Calculated properties

1. Zr3W3N4 (No. 5): r²SCAN DOS near EF (about ±0.2 eV) 0.437 states/eV per atom
2. ScZrRuGa (P4mm): r²SCAN DOS near EF (about ±0.2 eV) 0.299 states/eV per atom, average Fermi velocity 3.478 10⁵ m/s
3. (110)-oriented Nb2MoNi surface (No. 123), slab thickness = 9.1 Å: HISS theoretical VBM–CBM gap 0.00 eV
4. Ba3Al5 (No. 194), substitutional Ga impurity at the Al site (Ga_Al) (3-fold site), substituted fraction x = 1/20: PBEsol DOS near EF (about ±0.4 eV) 0.495 states/eV per atom